Formula	Symmetry	System	Functional	Remark	Result
an isolated pair of neutral Ti and Cs atoms	-	lowest electronic state found, classical scattering by the repulsive part of the potential, by centre-of-mass energy	scalar-relativistic PBE0	not checked against measurements	diffusion cross-section Q⁽¹⁾ at E = 100 eV 4.89 Å²; diffusion cross-section Q⁽¹⁾ at E = 300 eV 2.95 Å²; diffusion cross-section Q⁽¹⁾ at E = 1000 eV 1.49 Å²; diffusion cross-section Q⁽¹⁾ at E = 3000 eV 0.764 Å²
gaseous MoCl2(NCMe)2	-	name: bis(acetonitrile)dichloromolybdenum	ωB97M-V without VV10//ωB97X-D3(BJ)	-	electric dipole moment 0.03 D
amorphous InGaZnO4 of low density (5.53 g/cm³)	-	Ga atom (neighbours O at 1.79, 1.83, 1.89 and 1.95 Å; nearest metal Zn at 2.82 Å; 3.06 Å from the defect) at an O vacancy (charge +2; the missing O was bonded to 1 In and 2 Ga; nearest metals In at 2.3 Å, Ga at 2.5 Å, Zn at 2.9 Å, Ga at 3.1 Å and Ga at 3.5 Å)	HSE06 ΔSCF on r²SCAN geometries	not checked against measurements; a learned potential made the glass; without the cell's charged background, about 0.2 eV higher per unit of positive charge	Ga 2p BE shift vs. mean Ga BE of the defect-free film 0.48 eV
aqueous reaction H3PO4 + [In(OH)3(NH2)]⁻ → NH3 + [P(O)(OH)2(OIn(OH)3)]⁻	-	undissociated molecules at 1 mol/L in pure water, no explicit solvent	r²SCAN-D4/SMD//B3LYP-D4	checked against only a few measurements	Δ_rG(25 °C) -118.5 kJ/mol
Ta-doped β-Ga2O3 (C2/m, 1.67% of Ga sites substituted, 6.3×10²⁰ cm⁻³)	-	periodic array of neutral dopants, site beside 6 O, at the undoped r2SCAN lattice, site symmetry m	r2SCAN	not checked against measurements	avg. NN bond length at the Ta atom 2.053 Å; min. NN distance of Ta 1.969 Å; max. Ta NN distance 2.145 Å; off-centre displacement of tantalum 0.04 Å; total spin moment per impurity 0.98 μ_B; ⟨d_NN⟩ of the replaced atom in the pure host 1.998 Å
the gas-phase dissociative ionization e⁻ + PH2(iPr) → PH(iPr)⁺ (rearranged) + H + 2 e⁻	-	-	PBE0-D3(BJ)//ωB97X-D3(BJ)	not checked against measurements	thermochemical threshold E_th(0 K) 11.03 eV
NbAu2 intermetallic	P6/mmm, #191	(0001) top surface, current along [11-20], single crystal with fully diffuse surfaces	PBEsol + a Boltzmann size-effect model	not checked against measurements; its bulk resistivity comes from a calculation that missed its lab check; the phonons aren't converged; the lattice has imaginary phonons at 295 K in one or more functionals	resistivity at 295 K for a film thickness of 5 nm 47.4 micro-ohm cm; resistivity at 295 K for a film thickness of 10 nm 36.7 micro-ohm cm; resistivity at 295 K for a film thickness of 20 nm 30.5 micro-ohm cm
two-atom system of uncharged Ge and Cs in free space	-	lowest electronic state found, the interaction energy over the bare nuclei's repulsion	scalar-relativistic r²SCAN	not checked against measurements	interatomic screening function at 2.2 Å separation 0.000138; interatomic screening function at 2.4 Å separation 2.91e-05; interatomic screening function at 2.6 Å separation -8.3e-05; interatomic screening function at 2.8 Å separation -0.000159
PtAl intermetallic	P213, #198	platinum-on-aluminum antisite defect	r²SCAN + dilute-defect thermodynamics with r²SCAN vibrations	not checked against measurements	log10 c_eq (per lattice site) at 400 °C, stoichiometric composition -11.3; log10 of the equilibrium defect concentration per lattice site at 400 °C with 0.2 at.% excess Al -24.7; log10 of the equilibrium defect concentration per lattice site at 400 °C with 0.2 at.% excess Pt -2.7
Si	-	substitutional germanium paired with carbon in an interstitial position, charge +1, spin 1/2, about Cs symmetry, nucleus: C with 3 Si at 1.77 to 1.85 Å, part of the defect and with the most spin	DD-PBE0 on HSE06 geometries	sensitive to the k-mesh; rough, as it's sensitive to the k-mesh	isotropic HFCC for ¹³C 41.4 MHz; b(¹³C) (where A∥ = a + 2b) 41.8 MHz
a-C:H with 36 at.% H (modeled as C96H54)	-	one Ar atom, at one cell's bottleneck, centred 1.46 Å from the nearest atom of the undisturbed glass, closest contact Ar to H 1.93 Å	transition-state theory on r²SCAN+rVV10	not checked against measurements; the glass is a bond-switching model; uncertain by an order of magnitude or more; a real film may be far more permeable	log10 of that cell's dilute-gas permeability in mol/(m s Pa) at 25 °C -65.8; log10 of that cell's dilute-gas permeability in mol/(m s Pa) at 200 °C -46.8; log10 of that cell's dilute-gas permeability in mol/(m s Pa) at 400 °C -37.2
bare Ru(0001)	-	inhibitor layer of FC6H4NH2 (bound by FC6H4NH2 → C6H5NF* + ½ H2), 1.57 nm² cell	optB88-vdW//r²SCAN+rVV10	r2SCAN+rVV10 missed its lab check on layers' densities and losses	saturation coverage, until sites run out or further molecules gain over 2.0 eV less than the first 3.2 molecules per nm²
polar orthorhombic (Pca21) HfO2 with Y on 12.5% of the cation sites and compensating vacancies on 3.12% of the O sites, with the dopants clustered on neighbouring sites	-	stress-free, Hf28Y4O62 cell	r2SCAN	not checked against measurements	Hill average of the bulk modulus, K_H 202 GPa; G_H 91 GPa
α-quartz SiO2	-	boron in an interstitial position, charge +2, spin 1/2, about C1 symmetry	r²SCAN on HSE06 geometries	this charge is never the stable one	N↑ − N↓ summed over all B atoms 0.73 electrons; N↑ − N↓ summed over all O atoms 0.24 electrons; N↑ − N↓ summed over all Si atoms 0.03 electrons
vapor-phase elimination of atomic H from SiH3(CF3) to give SiH2(CF3)	-	-	B2GP-PLYP-D3(BJ)//ωB97X-D3(BJ)	not checked against measurements	D_0 3.87 eV
gas-phase reaction AsI → As + I	-	-	ωB97M-V//PBE0-D3(BJ)	-	bond-breaking enthalpy at 298 K 189.8 kJ/mol; ΔG_rxn at 298 K and 1 bar 163 kJ/mol; ΔG_rxn at 500 K and 1 bar 145 kJ/mol; ΔG_rxn at 700 K and 1 bar 127 kJ/mol
monoclinic (P21/c) ZrO2 with Mn on 6.25% of the cation sites and compensating vacancies on 3.12% of the O sites	-	stress-free, one quasi-random Zr30Mn2O62 cell	LDA	not checked against measurements	smallest of the three pseudocubic lattice parameters 5.096 Å; second-longest pseudocubic lattice parameter 5.164 Å; longest pseudocubic lattice constant 5.248 Å
the reaction AlClF2* → AlF2* + Cl* on Al-terminated γ-TiAl(110)	-	-	optB88-vdW//rev-vdW-DF2	this method puts whole depositions too far uphill	reaction energy at infinite separation of the adsorbed species 0.46 eV
amorphous MoO3 with 4.1 OH/nm² (model of the native oxide on Mo)	-	reaction O-H* + RuO4 → O-RuO3(OH)*, 1.46 nm² cell, gas at 10 Pa	transition-state theory on r²SCAN+rVV10	this method missed its lab check on sticking probabilities; an upper limit; from a constrained structure, not a true saddle; one patch of a glass that a learned potential made; the product can fall back, so it assumes a further step that takes 1 s; with estimated vibrations	log10(r_net / s⁻¹) per site at 150 °C, competing reactions neglected -16.5; log10(r_net / s⁻¹) per site at 250 °C, competing reactions neglected -15.6; log10(r_net / s⁻¹) per site at 350 °C, competing reactions neglected -14.9; log10(r_net / s⁻¹) per site at 450 °C, competing reactions neglected -14.4
one Ge interstitial in FSG (SiOF) with 7% F	-	charge +1, Fermi level at mid-gap, mean over cells' lowest sites	HSE06 on r²SCAN geometries	not checked against measurements; the glass is a bond-switching model	solution energy referenced to the isolated Ge atom -0.95 eV
iPrOH adsorbed on fluorinated α-Al2O3(0001), with 15.3 bridging F per nm²	-	coverage 0.73 per nm², intact	r²SCAN+rVV10	not checked against measurements	E_ad (negative values indicate attraction to the surface) -0.34 eV
amorphous In-Ga oxide (In:Ga = 1:1)	-	O atom (bonded to 2 In and 1 Ga; 2.63 Å from the defect) at an O vacancy holding one H (charge -1; as H on metal; the missing O was bonded to 3 In and 1 Ga; nearest metals Ga at 1.7 Å, In at 1.8 Å, In at 2.5 Å, Ga at 3.6 Å and Ga at 3.7 Å)	r2SCAN	such values missed their lab check; a learned potential made the glass; metals trap two of the electrons, and in HSE06 such forms are almost never as stable as charge +1	¹⁷O quadrupolar coupling constant C_Q 5.54 MHz; electric-field-gradient (EFG) asymmetry η 0.09
aqueous cleavage of the Si-O bond of SiH-O at a corner of the cage Si4O6, whose other corners bear H (a cluster model of hydrogen silsesquioxane) by H3PO4	-	3 further explicit waters, etchant at 1 mol/L, associative path	ωB97M-V/SMD//B3LYP-D4	this method missed its lab check; in ωB97M-V/SMD it lies below a neighboring minimum, so is no barrier from that side	Gibbs energy of activation Δ‡G for TS1 measured from the isolated reactants (formation of the Si-O bond, 25 °C) 34.2 kJ/mol
reaction TiCpNCl3* → TiCpNCl2* + Cl* on N/Ti-terminated TiN(100)	-	-	rev-vdW-DF2	this method puts whole depositions too far uphill	reaction energy at infinite separation of the adsorbed species 0.00 eV
gas-phase reaction RhHI2 → RhI + HI	-	-	PBE0-D3(BJ)	not checked against measurements; a ground state's spin is unsure; spin-orbit coupling is treated only roughly	molar enthalpy of reaction, Δ_rH_m, at 298 K 151.8 kJ/mol; ΔS_rxn at 298 K and 1 bar 131 J/(mol K)
cobalt silicide (CoSi)	P213, #198	self-supporting film (orientation (100), thickness 0.66 nm), 12 atomic layers, both faces Co/Si-terminated and cut 0.87 Å above the next Co/Si layer, with 5.2 F atoms/nm² adsorbed in an ordered layer on the top face	PBEsol on rescaled r²SCAN geometries	functionals differ widely on its moments	max. site magnetic moment 0.22 μ_B; min. on-site moment μ_min (negative if antiparallel to μ_max) -0.03 μ_B; summed site magnetic moments Σm_i per 13-atom cell 0.84 μ_B
BN	F-43m	S on N's site, with the pure elements as reservoirs	HSE06	not checked against measurements	ΔH_f (E_F = E_VBM + E_g/2) 5.82 eV; preferred defect charge q with the electron chemical potential at mid-gap 1 e; defect formation energy at the valence band maximum (q = +1) 2.92 eV
amorphous Ga2O3	-	hydroxyl's H at interstitial H (charge 0; with one electron trapped on metals)	r2SCAN	not checked against measurements; a learned potential made the glass; such forms are almost never the stable ones; some sites may ionize in a larger cell	isotropic part of the hydrogen-1 hyperfine tensor averaged over 4 sites -9 MHz; min a_iso(¹H) over 4 sites -19 MHz; ¹H Fermi contact hyperfine coupling (highest of 4 sites) -1 MHz; 1σ width of the distribution of ¹H isotropic hyperfine couplings over 4 sites 8.00 MHz
hafnium silicide (HfSi2)	Cmcm, #63	hafnium-on-silicon-site plus silicon monovacancy pair	r2SCAN	not checked against measurements	migration volume ΔV_m (∥ a) 10.4 Å³; effective attempt frequency ν* from the Vineyard formula, a direction 0.56 THz; magnitude of the imaginary frequency at the saddle point for migration along a 3.7 THz
H3PO4-promoted aqueous-phase hydrolysis of the Si-O linkage in the SiF3-OSi(OH)3 cluster representing SiO2	-	3 further explicit waters, etchant at 1 mol/L, associative path	PBE0-D3(BJ)/SMD//B3LYP-D4	this method missed its lab check	free energy of the pre-reaction complex with respect to the isolated reactants at 25 °C 7.8 kJ/mol; ΔG for forming the first intermediate, an adduct, from the separate reactants at 25 °C 8.7 kJ/mol; ΔG(separated reactants → transition state 2) for forming the Si–O bond at 25 °C 36.4 kJ/mol; Gibbs energy ΔG of the 2nd intermediate (addition complex) relative to the infinitely separated reactants at 25 °C 23.9 kJ/mol; relative Gibbs energy of intermediate 3 (adduct, 25 °C, separated reactants = 0) 35.5 kJ/mol; relative Gibbs energy of TS4 (Si-O bond breaking, 25 °C, separated reactants set to zero) 43.5 kJ/mol
an extra Cu atom in amorphous Zr2Al2O7	-	charge 0, mean over cells' lowest sites	DD-PBE0 on r²SCAN geometries	not checked against measurements; a learned potential made the glass; charge or spin leaves the guest in some cells; the glass settled further in some cells	solution energy referenced to the isolated Cu atom -0.79 eV
glassy Sc2O3	-	reaction Sc-O + H2O → Sc-OH + H-O of one molecule with one Sc-O bond, at one 2.11 Å bond picked for a low transition state and for a low product, with the attacked Sc bonded to 6 O, and the leaving O to 4 Sc at angles of 101°, 104° and 113° to the bond	transition-state theory on r²SCAN+rVV10	not checked against measurements; a learned potential made the glass; may be several orders of magnitude too high; the search is unsure in glasses with a metal; the attacked bond doesn't fully break; no tunnelling or back reaction	log10 of the reaction rate constant k in s⁻¹ at 25 °C, starting from the molecular precursor state beside the bond 3.9; common logarithm of the rate per bond in s⁻¹ at sorption equilibrium with 1 bar of gas at 25 °C 3.9